GeSiO4 (space group Pmn2_1), (100) surface plane, d_slab = 4.2 Å
functional: DFT (PBEsol)
surface energy σ: 2.39 J/m²

In6Ga6Te2SSe9 (space group P31m)
functional: PBE+D3
remark: doubtful: it includes the strain energy of another functional's geometry
ΔH_f: -0.51 eV/atom

Mg3ZnO4 (space group Cmmm), neutral O vacancy (next to 4 Mg and 2 Zn), -1% biaxial strain in the (001) plane (cubic {110}), 32-atom supercell
functional: DFT (PBEsol)
average outward displacement of the defect's nearest neighbors: -0.049 Å
largest atomic shift in the host crystal: 0.283 Å

Mg2Mn2N (space group Cmmm), substitutional Cu impurity at the Mn site (12-fold site), 1-in-12 replacement
functional: DFT (PBE)
electronic density of states near the Fermi level (within about 0.4 eV): 0.587 states/eV per atom
spin polarization near E_F: -5.03 %
net magnetic moment of the simulation cell (spin only): 3.868 μB
largest local magnetic moment (spin contribution): 3.739 μB

YSc4N5 (space group R-3m), substitutional C impurity at the N site (site 2 of 3), 1-in-15 replacement
functional: PET-OMat-S (machine-learned potential)
substitution energy: 3.75 eV

ZnFe2HfO6 (space group R3)
functional: PBE0
computed widest band gap in the vicinity of the Fermi level: 4.399 eV
computed HOMO-LUMO energy gap ΔE_HL: 4.399 eV
largest local magnetic moment (spin contribution): 3.967 μB

CdCl2-type NiCl2 (space group R-3m), sheet, 2 layers
functional: rev-vdW-DF2
E_vac − E_CBM: 5.75 eV

Ba3GeO5 (space group I4/mcm)
functional: SevenNet-0 (machine-learned potential)
volume per atom: 18.1 A^3/atom

SrSi2 (space group P4132), (001) surface, 9.7 Å film
functional: DFT (PBEsol)
electron work function: 3.60 eV

Y2CH2 (space group P-3m1)
functional: DFT (PBEsol)
electronic density of states near the Fermi level (within about 0.4 eV): 0.203 states/eV per atom

4H-ZnS, neutral S vacancy (site 1 of 2), 32-atom supercell, Zn-rich conditions
functional: PET-MAD-S 1.6 (machine-learned potential)
formation energy E_f: 2.07 eV

MoNi (space group P4/nmm)
functional: PET-OMat-S (machine-learned potential)
remark: without LO-TO splitting
highest optical phonon frequency at Γ: 226 cm^-1

Cu2InAl3 (space group Fmm2), (110) surface, 6.5 Å film
functional: DFT (PBEsol)
remark: doubtful
electronic density of states near the Fermi level (within about 0.2 eV): 0.296 states/eV per atom

BaWO4 (space group I4_1/amd), (110) surface plane, d_slab = 11.3 Å
functional: DFT (PBE)
surface energy σ: 0.46 J/m²

CoAg (space group R-3m)
functional: MACE-MPA-0 (machine-learned potential)
ΔH_f: 0.44 eV/atom

BiSbSe2Te, neutral Se vacancy (next to 1 Bi and 2 Sb) in a sheet, cell size N_atoms = 20
functional: DFT (PBEsol)
computed widest band gap in the vicinity of the Fermi level: 0.509 eV
computed HOMO-LUMO energy gap ΔE_HL: 0.347 eV

SnSi9 (space group R3m), substitutional Al impurity at the Sn site, 1-in-4 replacement
functional: r2SCAN+rVV10
remark: doubtful: the moment doesn't fit the electron count, so bands are partly filled on this k-mesh
net magnetic moment of the simulation cell (spin only): 0.546 μB
largest local magnetic moment (spin contribution): 0.041 μB

NiPtAl14 (space group Cmmm)
functional: DFT (PBEsol)
volumetric mass density: 4.306 g/cm3
mean nearest-neighbour distance: 2.717 Å
lattice parameter a: 5.607 Å
lattice parameter b: 15.54 Å
cell parameter along the c axis: 5.588 Å
average bond length from Ni to its 12 closest atoms: 2.721 Å

BiSbSe3 (space group Pnma), (100) surface plane, d_slab = 11.6 Å
functional: HSE06@PBE
remark: doubtful: the k-points may have missed a band edge, or a crossing of bands
E_vac − E_CBM: 4.21 eV

SnPbSSe, neutral S on the Se site in a sheet, cell size N_atoms = 36
functional: DFT-LDA
remark: doubtful
ionization potential (IP): 4.83 eV

RuGeO4 (space group Cmmm)
functional: DFT (PBEsol)
volume per atom: 10.0 A^3/atom

In2SeS (space group R3m), atomically thin sheet, 3L
functional: PBE0@PBE
computed energy band gap: 2.15 eV

α-LiAlO2 (space group R-3m), (11-20) surface, 5.7 Å film
functional: DFT (PBEsol)
computed energy band gap: 3.51 eV

RbMnSb (space group P4/nmm), substitutional Mg impurity at the Mn site, biaxially strained by -1.5% in the ordered crystal's own (001) plane, 1 out of 8
functional: DFT (PBEsol)
substitution energy: -0.92 eV